Computed values

Compound, Case, Theory, Remark, Smallest bond length d(Mo–Mo) [Å], Longest Mo–Mo bond length [Å], Substrate–adsorbate bond distance d(Mo–Ru) [Å]
bare Mo(110), "surface Mo atom (bonded to 10 Mo, and to Ru of the adsorbate; level with the adsorbate-free surface's top heavy atom; one of 2 alike) beside intact adsorbed Ru(EtCp)2, coverage 0.89 per nm²", r2SCAN+rVV10, "partly dissociated, with a bond stretched by over 18%", 2.66, 3.19, 3.03